Calculated properties

bare Si0.5Ge0.5(100), with buckled dimers (p(2×2)), etch step CH3F(g) → CH3 (on 1 Ge) + F (on 1 Si) (CH3F breaking its C-F bond), 1.22 nm² cell; r2SCAN+rVV10 (remark: one random arrangement of the alloy); fluorine–carbon separation in the transition state for the bond that breaks: 1.72 Å; lower limit on the imaginary-mode frequency ν_i at the saddle point: 447 1/cm